Y8ON5 (Cmmm)
functional: DFT (r2SCAN)
average distance between O and its 6 nearest neighbours: 2.444 Å

Y₈O₃N₃ (C222)
functional: DFT (r2SCAN)
average distance between O and its 6 nearest neighbours: 2.433 Å

Ti₆C₃SO (C2)
functional: DFT (r2SCAN)
average distance between O and its 6 nearest neighbours: 2.269 Å
average distance between S and its 6 nearest neighbours: 2.351 Å